At the r2SCAN molecular dynamics level, the recoil ejection of TiCl from the surface of Cl/TiN(100) at a coverage of 5.6 atoms/nm² on the initially bare surface (COM kick to TiCl along the outward normal, 5 Ti-N bonds to slab, group's Ti at depth 2.25 Å from topmost atom, A_cell = 0.71 nm², T = 0 K) (remark: not checked against measurements) shows an outward kinetic energy left to the TiCl once it has escaped (estimated after a recoil of 8.294 eV) of 0.05 eV, an outward kinetic energy left to the TiCl once it has escaped (estimated after a recoil of 8.789 eV) of 0.64 eV and an outward kinetic energy left to the TiCl once it has escaped (estimated after a recoil of 11.55 eV) of 3.19 eV.